Computed values

At the DFT (r2SCAN) level, interstitial H in amorphous In-Ga-Zn oxide (In:Ga:Zn = 2:1:1) (charge +1, as a hydroxyl whose O is bonded to Ga at 1.98 Å, Zn at 2.26 Å, In at 2.28 Å, with the next O 1.55 Å from H) (remark: a learned potential made the glass; this method's wavenumbers just missed their lab check) shows a harmonic vibrational frequency of the O-H stretch of 2725 cm^-1, an interatomic distance of the O–H bond of 1.016 angstrom and a Bader net charge on hydrogen of 0.62 e.
At the HSE06 (partly with r2SCAN force constants) + T-matrix and Boltzmann transport level, a P_B center in cubic boron arsenide (charge +1, 1 unpaired electron, no free-carrier scattering) (remark: the same calculation in r2SCAN missed its lab check on dopants that give free carriers; leaves out scattering by the defect's spin or reorientation; rough, as its electronic state depends on the k-points) shows a defect concentration for a 10% reduction in lattice thermal conductivity at room temperature of 4.4e+17 cm^-3 and a defect concentration for a 50% reduction in lattice thermal conductivity at room temperature of 4.6e+18 cm^-3.